Calculated properties

crystal & symmetry & functional & remark & energy of mixing from TiPd2Zn and TaPd2Zn in the I4/mmm structure [meV/atom] & Poisson's ratio (Hill average) & longitudinal speed of sound in a polycrystal [km/s] & transverse speed of sound in a polycrystal [km/s] & elastic Debye temperature [K] \\
\hline
orthorhombic TaTiPd$_{4}$Zn$_{2}$ & No. 65 & GGA-PBEsol & doubtful: it relaxed to a cell whose proportions differ from the given one's by over 8% & -2.656 & 0.378 & 4.802 & 2.126 & 292.6 \\